Calculated properties

crystal, space group, case, functional, remark, electronic density of states near the Fermi level (within about 0.4 eV) [states/eV per atom]
Ti3VCN3, R3m, -, r²SCAN-L, -, 0.451
NiAuSn6, C2/m, "Pb substituting for Sn (site 3 of 4), 1 in 24", PBEsol, doubtful, 0.462